Crystal & Case & Method & Remark & Vibrational frequency in the harmonic approximation [cm⁻¹] \\
\hline
α-cristobalite SiO2(101) with 4.9 single silanols per nm² & band of the bend of OH bonded to Zr (mixed with the torsion of OH bonded to Si; one mode per cell) at the reacting site after the step Zr-O-H* + HfCl4 → Zr-O-HfCl3* + HCl (earlier: ZrCl4 binds at O-H and loses Cl as HCl, then H2O replaces the grafted group's Cl with OH, releasing HCl (three times)), 1.6 nm² cell & DFT-PBEsol & such values missed their lab check in r2SCAN+rVV10; the product may have lower forms & 484 \\